Computed values

InCuPt<sub>2</sub> (space group No. 123), (110) top surface, current along [001], single crystal with fully diffuse surfaces / r²SCAN + a Boltzmann size-effect model (remark: not checked against measurements; its bulk resistivity comes from a calculation that missed its lab check) / electrical resistivity at T = 295 K for a square cross-section interconnect line with 5 nm width: 23.1 uOhm cm / electrical resistivity at T = 295 K for a square cross-section interconnect line with 10 nm width: 14.3 uOhm cm / electrical resistivity at T = 295 K for a square cross-section interconnect line with 20 nm width: 9.73 uOhm cm
Mo (space group Im-3m), F migration by the interstitial mechanism, under 1 bar of F2, as if the solution stayed dilute and no compound formed / RPBE + harmonic transition-state theory on rescaled r²SCAN geometries and vibrations (remark: not checked against measurements) / common logarithm of the permeability coefficient in atoms per metre per second at 100 °C: -11.9 / common logarithm of the permeability coefficient in atoms per metre per second at 400 °C: 1.3 / common logarithm of the permeability coefficient in atoms per metre per second at 800 °C: 7.5